Task: estimate the ωB97M-V//ωB97X-D3(BJ) result for the removal of one bromine atom from an isolated SnBr$_{3}$ molecule to leave SnBr$_{2}$ (remark: not checked against measurements).
Answer: D_0 1.38 eV

Task: estimate the ωB97X-D3(BJ) result for gaseous MoH(CH2CHCH2)(CH3O)Cp(CO).
Answer: dipole moment 2.93 D

Q: What does r2SCAN with semicore states give for a Zn atom (bonded to 4 O at 1.89 to 2.19 Å) in amorphous mixed oxide of indium, gallium and zinc in the atomic proportions 4:2:3 (defect-free, quenched sample 1) (remark: such values missed their lab check; a learned potential made the glass)?
A: The C_Q(⁶⁷Zn) is -25.9 MHz.

Q: What does LC-ωPBE-D3(BJ)/SMD//B3LYP-D4 with no outer waters give for the aqueous equilibrium [Ru(H2O)6]³⁺ + C2H4NO2⁻ ⇌ [Ru(C2H4NO2)(H2O)4]²⁺ + 2 H2O (ligand, in any protonation state: glycinate) (remark: the same calculation in ωB97M-V/SMD missed its lab check; the method's mean absolute error on like measurements is 8.8 log units)?
A: The log K for binding at 25 °C is 29.8.

Task: estimate the r2SCAN + spin-orbit coupling + Boltzmann transport with a constant mean free path result for BaAl2 (Fd-3m) (r2SCAN structure) (remark: not checked against measurements).
Answer: orbital contribution to the transverse MR ratio (3-axis avg., B·λ = 100 T·nm) 1.2 %, orbital contribution to the transverse MR ratio (3-axis avg., B·λ = 1000 T·nm) 41 %, orbital Δρ$_{∥}$/ρ$_{0}$ averaged over three axes at Bℓ = 100 T·nm 0.45 % and orbital Δρ$_{∥}$/ρ$_{0}$ averaged over three axes at Bℓ = 1000 T·nm 7.5 %

Task: estimate the RPBE//rev-vdW-DF2 result for the reaction SiH3F* → SiH2F* + H* on Si-terminated NbSi2(10-12).
Answer: forward barrier E$_{a}$,fwd, referenced to the adsorbed reactant 0.05 eV and transition-state energy referenced to the vapour-phase reactant -0.29 eV

Task: estimate the ωB97M-V without VV10//ωB97X-D3(BJ) result for gaseous F3NO (name: trifluoramine oxide).
Answer: dipole moment 0.15 D

Q: What does optB88-vdW//rev-vdW-DF2 give for CHC/Ni(111) (0.85 nm² cell) (remark: not checked against measurements; the surface itself rearranges)?
A: The adsorbate formation energy averaged over the layer, 8.3 nm⁻², with chemical potentials set by CH$_{4}$(g) and H$_{2}$(g) is 3.14 eV and the adsorbate formation energy averaged over the layer, 9.4 nm⁻², with chemical potentials set by CH$_{4}$(g) and H$_{2}$(g) is 3.50 eV.

Task: estimate the PBE0-D3(BJ) on r2SCAN+rVV10 geometries result for the reaction Si-N + H2O → Si-OH + H-N of one molecule with one Si-N bond in Si$_{4}$O$_{5}$N$_{2}$ (amorphous) (at one 1.75 Å bond picked for a low transition state, with the attacked Si bonded to 2 O and 2 N, and the leaving N to 3 Si at angles of 115° and 129° to the bond) (remark: a learned potential made the glass; the attacked bond doesn't fully break).
Answer: computed E$_{g}$ (Γ point, TS) 6.68 eV and computed Γ-point band gap of the product supercell 6.65 eV

Task: estimate the HSE06 ΔSCF on r2SCAN geometries result for an In atom (with a share of the trapped electrons; neighbours O at 2.09, 2.11, 2.23 and 2.39 Å; nearest metal In at 2.87 Å; 3.2 Å from the defect) at interstitial H (charge -1; as a hydroxyl; nearest metals Ga at 2.3 Å, Zn at 2.6 Å, In at 2.8 Å, In at 2.8 Å and Zn at 2.9 Å) in InGaZnO$_{4}$ (amorphous, low density, 5.53 g/cm³) (remark: not checked against measurements; a learned potential made the glass; it may ionize in a larger cell; metals trap two of the electrons, and in HSE06 such forms are almost never as stable as charge +1; includes a lasting rearrangement of the glass; without the cell's charged background, about 0.2 eV higher per unit of positive charge).
Answer: In 3d core-level binding energy shift relative to the In average in the defect-free film -0.65 eV

Q: What does r2SCAN + transition-state theory with r2SCAN vibrations give for the point defect $\mathrm{V_{La}}$ in lanthanum disilicide (I4$_{1}$/amd, no. 141) (remark: this method missed its lab check on diffusion in compounds; a lower path may exist)?
A: The base-10 logarithm of the c-axis defect diffusivity in cm²/s at 300 °C is -28.3.

Task: estimate the ωB97X-D3(BJ) result for gaseous TiCl3(acac)⁺ (doublet, cation of: (acetylacetonato)trichlorotitanium).
Answer: zero-point energy 3.164 eV

Q: What does LC-ωPBE-D3(BJ)/SMD//B3LYP-D4 give for the aqueous AlF$_{2}$(H$_{2}$O)-OAl(OH)$_{2}$(H$_{2}$O) + HF$_{2}$⁻ reaction (Al–O cleavage, Al$_{2}$O$_{3}$ cluster model) (3 further explicit waters, etchant at 1 mol/L, a path on which the metal first binds the new group) (remark: this method missed its lab check; the change with temperature is unreliable; the metal has fewer neighbors than in many solids, so may react far more easily than its film; the metal may hold too few waters; ωB97M-V's barriers on metals are below measured ones; forms with a further bridge, which can be much lower, were left out)?
A: The common logarithm of the transition-state theory (TST) rate per bond per second in 1 molar etchant at 80 °C is 8.1.

Task: estimate the RPBE result for a single Ir adatom at a close-packed step of Mo(110) (remark: the same calculation in r2SCAN+rVV10 missed its lab check on metal adatoms).
Answer: step-foot adsorption energy, E$_{ads}$ = E(slab+atom) − E(slab) − E(atom) -6.894 eV

Task: estimate the PBE0-D3(BJ) result for gaseous Zn(C2H5)(acac) (acac: acetylacetonate).
Answer: electric dipole moment 2.96 D, ε$_{HOMO}$ -6.92 eV, computed E$_{LUMO}$ − E$_{HOMO}$ 5.54 eV, ZPVE 465.3 kJ mol⁻¹ and standard molar entropy at 298 K 476 J/(mol K)

Task: estimate the r2SCAN-D4//ωB97X-D3(BJ) result for the gas-phase ion-pair formation e⁻ + Zn(nPr) → Zn⁺ + nPr⁻ + e⁻ (remark: not checked against measurements).
Answer: E$_{th}$ (thermochemical, 0 K) 10.16 eV

Q: What does HSE06-D3//r2SCAN+rVV10 give for AlMe3 adsorbed on GaAs(110), with one OH on each top Ga and one H on each top As (coverage 0.74 per nm², intact) (remark: not checked against measurements; counts from the monomer, though the vapour can be largely dimers; the surface is metastable, as it has a lower form; at best metastable, as a reacted form is lower in r2SCAN+rVV10)?
A: The adsorbate binding energy E$_{b}$ (more negative = stronger binding) is -1.61 eV.

Task: estimate the transition-state theory on r2SCAN+rVV10 result for the reaction (O)2Al(OiPr)* + H2O → (O)2Al(OH)* + iPrOH (co-reactant's ligand exchange; following O-H* + AlMe2(OiPr) → O-AlMe(OiPr)* + CH4 and then O-H* + O-AlMe(OiPr)* → (O)2Al(OiPr)* + CH4; the grafted Al is bonded to one Al, two O and one OH of the surface) on hydroxylated α-Al$_{2}$O$_{3}$(0001) with 15.3 bridging OH/nm² (1.37 nm² cell) (remark: this method missed its lab check on barriers; the products lie above the transition state).
Answer: decadic logarithm of the rate per available site in 1/s, from the gas phase over the barrier, at 1 Torr and 100 °C 5.0, decadic logarithm of the rate per available site in 1/s, from the gas phase over the barrier, at 1 Torr and 200 °C 4.4, decadic logarithm of the rate per available site in 1/s, from the gas phase over the barrier, at 1 Torr and 300 °C 4.0, decadic logarithm of the rate per available site in 1/s, from the gas phase over the barrier, at 1 Torr and 400 °C 3.8, log₁₀ of the first-order rate constant for reaction from the adsorbed state, in s⁻¹, at 100 °C 6.0 and log₁₀ of the first-order rate constant for reaction from the adsorbed state, in s⁻¹, at 200 °C 7.6

Task: estimate the DFT-HSE06 result for the point defect $\mathrm{Pt_{Ga}}$ in wurtzite gallium nitride (P6$_{3}$mc, no. 186) (charge 0, spin 3/2, about C3v symmetry, nucleus: Ga with 4 N at 1.94 to 1.95 Å, 6.38 Å from the atom with the most spin, mean of 6 alike) (remark: the isotropic part lacks core polarization).
Answer: gallium-69 contact hyperfine constant 1.37 MHz and Ga-69 dipolar hyperfine constant A$_{dip}$ (A∥ = A$_{iso}$ + 2A_dip) 0.21 MHz

Task: estimate the B3LYP-D4/C-PCM with 12 explicit outer waters result for the aqueous [Zn(CH$_{5}$N)(H$_{2}$O)$_{5}$]²⁺ ion (octahedral, singlet, ligand bound by 1 amine N; ligand, in any protonation state: methylamine).
Answer: average bond distance between Zn and the amine N of the ligand 2.116 Å, mean Zn–O(H2O) bond length 2.172 Å, number of H-bonds donated by the solute to the outer waters 10 and number of H-bonds accepted by the solute from the outer waters 4

Task: estimate the scalar-relativistic r2SCAN result for the phosphorus–tellurium neutral-atom pair in isolation (lowest electronic state found).
Answer: HOMO eigenvalue at an interatomic distance of 1.2 Å -2.89 eV, HOMO eigenvalue at an interatomic distance of 1.3 Å -2.98 eV, HOMO eigenvalue at an interatomic distance of 1.4 Å -3.11 eV, HOMO eigenvalue at an interatomic distance of 1.5 Å -3.27 eV, HOMO eigenvalue at an interatomic distance of 1.6 Å -3.47 eV and HOMO eigenvalue at an interatomic distance of 1.8 Å -3.91 eV

Task: estimate the rev-vdW-DF2 result for tBuNH2 adsorbed on bare cubic TaN(100), distorted (coverage 0.65 per nm², intact) (remark: the thin slab distorts; the surface is metastable, as it has a lower form).
Answer: minimum N-Ta distance between adsorbate N and surface Ta 2.32 Å

Q: What does RPBE//rev-vdW-DF2 give for Ti$_{7}$P$_{4}$ (C2/m, no. 12) (remark: not checked against measurements)?
A: The heat of formation at 298 K from solid titanium and black phosphorus, with harmonic phonons is -1.119 eV atom⁻¹.

Task: estimate the r2SCAN + T-matrix and Boltzmann transport result for the point defect $\mathrm{W_{Si}}$ in 4H-silicon carbide (4H polytype, quasi-cubic (k) Si site, charge +2, no free-carrier scattering, 1e20 defects/cm³, averaged over directions) (remark: this method missed its lab check on dopants that give free carriers).
Answer: lattice thermal conductivity κ$_{L}$ at 300 K in the mass-only approximation for defect scattering 142 W/m-K

Q: What does PBEsol on rescaled r2SCAN geometries give for H trapped at a vacancy of V in vanadium carbide (Fm$\bar{3}$m, no. 225) (remark: not checked against measurements; run without spin, though r2SCAN would give the crystal moments; the lone vacancy reconstructs, with host C displaced off the lattice sites)?
A: The log10 of the vacancy concentration per host atom required to trap 50% of the H at 100 °C is -29.0, the log10 of the vacancy concentration per host atom required to trap 50% of the H at 400 °C is -16.0 and the log10 of the vacancy concentration per host atom required to trap 50% of the H at 800 °C is -10.0.

Task: estimate the BEEF-vdW on rescaled rev-vdW-DF2 geometries result for Ta in place of one Ru atom 0.2 Å below the Ru/Si-terminated CsCl-type RuSi(110) surface (remark: the same calculation in rev-vdW-DF2 missed its lab check on pure metals).
Answer: formation energy of substitutional Ta on the Ru site (referenced to the elemental solids) 1.03 eV and impurity segregation energy, E(this site) − E(same site type 4.2 Å deep) -0.93 eV

Q: What does CCSD(T)//PBE0-D3(BJ) give for the gas-phase reaction Ge(Me-amd)2 + H2O → Ge(OH)(Me-amd) + HMe-amd (Me-amd: N,N'-dimethylacetamidinato) (remark: not checked against measurements)?
A: The ΔH(298 K) of reaction is -10.4 kJ mol⁻¹.

Q: What does DFT-r2SCAN give for an N-Si2Ga dangling bond near the polar Al$_{0.25}$Ga$_{0.75}$N/Si$_{3}$N$_{4}$ interfaces (1.4 Å into the amorphous Si3N4 from interface 1, the metal face, (0001), of Al0.25Ga0.75N against Si3N4, Fermi level at the VBM of Al0.25Ga0.75N, against H2 molecules) (remark: one site in one model; not checked against measurements)?
A: The defect formation energy from the H-passivated site, charge state -1 is 2.84 eV.

Q: What does r2SCAN+rVV10//rev-vdW-DF2 give for CO adsorbed on NiAl(110) exposing both Al and Ni atoms (remark: the same calculation in rev-vdW-DF2 missed its lab check on binding energies)?
A: The ΔG$_{ads}$ (harmonic approximation, 200 °C, 10 Pa) is -0.33 eV, the ΔG$_{ads}$ (harmonic approximation, 300 °C, 10 Pa) is -0.10 eV and the ΔG$_{ads}$ (harmonic approximation, 400 °C, 10 Pa) is 0.12 eV.

Q: What does ωB97X-D3(BJ) give for gaseous HfCl3(OAc) (name: (acetato)trichlorohafnium)?
A: The shortest central atom–ligand distance d(Hf–Cl) is 2.327 Å, the longest centre–ligand distance r$_{max}$(Hf–Cl) is 2.340 Å, the shortest central atom–ligand distance d(Hf–O) is 2.144 Å, the longest centre–ligand distance r$_{max}$(Hf–O) is 2.211 Å, the smallest angle subtended at hafnium by two bonded chlorine atoms is 103 ° and the maximum Cl-Hf-Cl angle is 114 °.

Task: estimate the harmonic transition-state theory on rev-vdW-DF2 result for the loss of one H atom from adsorbed SiH$_{3}$CH$_{3}$ to the W(110) surface, leaving SiH$_{2}$CH$_{3}$* and H* (remark: this method missed its lab check on barriers; it probably has a faster way to split).
Answer: log₁₀ of the forward rate constant k$_{f}$ (s⁻¹) at 200 °C 12.8, log₁₀ of the forward rate constant k$_{f}$ (s⁻¹) at 300 °C 12.8, log₁₀ of the forward rate constant k$_{f}$ (s⁻¹) at 400 °C 12.8, log10 of the backward rate constant in site⁻¹ s⁻¹ at 300 °C and unit coverages 9.8 and log10 of the fraction of gas-phase collisions with the surface that lead to reaction at 300 °C 0.0

Q: What does ωB97X-D3(BJ) give for gaseous RuMe3⁻ (singlet, anion of: trimethylruthenium)?
A: The centre-to-ligand Ru–C distance is 2.017 Å and the carbon–ruthenium–carbon angle is 107 °.